Calculated properties

- free-standing (100) slab of antipolar orthorhombic (Pbca) HfO2 with 6 cation layers, indexed on a 10.0 × 5.2 × 5.0 Å cell, with 2 NH3 taken up on each face per 26 Å² cell: one-shot HSE06 on r²SCAN+rVV10 orbitals and geometries (remark: not checked against measurements; sensitive to the arrangement of H; the k-mesh can miss a band edge) Eea relative to the bulk conduction-band edge (mean of both sides) -0.79 eV
- polar o-phase (Pca21) ZrO2 (001) film with 6 layers of metal ions and vacuum on both sides, polar axis c, with 1 H2O taken up on each face per 27 Å² cell, faces named by its polarization as cut: r²SCAN+rVV10 (remark: not checked against measurements; the film left that phase as it relaxed, and what it became depends on the search; sensitive to the arrangement of H; the k-mesh can miss a band edge) electron affinity χ of the positively poled surface 2.36 eV
- free-standing (110)-cut membrane of rutile-structured TiO2 (P42/mnm) comprising 6 cationic layers, 2×1 cell, bare, doped with 1 N for O and 1 F for O per 38 Å² cell, dopants in the second cation layer: one-shot HSE06 on r²SCAN+rVV10 orbitals and geometries (remark: not checked against measurements; one-shot gaps come out too wide in this compound; the k-mesh can miss a band edge) electron affinity of the surface near the dopants 4.35 eV, χ (surface far from the dopants) 4.35 eV, calculated electronic band gap (counting any surface states) 3.81 eV
- a free-standing (112) film of 8 cation layers cut from tetragonal (P42/nmc) Hf0.5Zr0.5O2, indexed on a 3.6 × 3.6 × 5.2 Å cell, Hf and Zr in alternate planes, with 1 × (O replaced by 2 Cl) on each face per 37 Å² cell: one-shot HSE06 on r²SCAN+rVV10 orbitals and geometries (remark: not checked against measurements; it may have no barrier to the lower form; only metastable; the k-mesh can miss a band edge) electron affinity (EA) from the bulk conduction band minimum, higher-vacuum-level face 3.98 eV, electron affinity from the bulk CBM at the surface with the lower vacuum level 3.88 eV
- (001)-cut slab of alpha-PbO2-type SnO2 (Pbcn) with 3 cationic layers and vacuum on both sides, indexed on a 4.7 × 5.7 × 5.2 Å cell, bare: r²SCAN+rVV10 (remark: not checked against measurements; the k-mesh can miss a band edge) Eea relative to the bulk conduction-band edge (mean of both sides) 6.31 eV
- unsupported (100) nanosheet of 8 cation layers taken from cubic rock-salt AlN (Fm-3m), 2×2 cell, with 2 H2O taken up on each face per 32 Å² cell: r²SCAN+rVV10 (remark: not checked against measurements; it may have no barrier to the lower form; sensitive to the arrangement of H; only metastable; the k-mesh can miss a band edge) Eea relative to the bulk conduction-band edge (mean of both sides) -4.25 eV
- (110)-cut slab of alpha-PbO2-type GeO2 (Pbcn) with 2 cationic layers and vacuum on both sides, indexed on a 4.3 × 5.3 × 4.8 Å cell, bare: r²SCAN+rVV10 (remark: not checked against measurements; the k-mesh can miss a band edge) Eea relative to the bulk conduction-band edge (mean of both sides) 5.53 eV